an O vacancy with added H near the interface of SiO2 on the polar faces of 4H-SiC, 2.6 Å into the amorphous SiO2 from interface 1, the Si face, (0001), of 4H-SiC against SiO2 by HSE (remark: one site in one model; the passivant doesn't stay bonded at the defect; this method missed its lab check) => E(+1/0) − E$_V$ in terms of the 4H-SiC valence band edge 1.42 eV, E(0/-1) − E$_V$ in terms of the 4H-SiC valence band edge 2.51 eV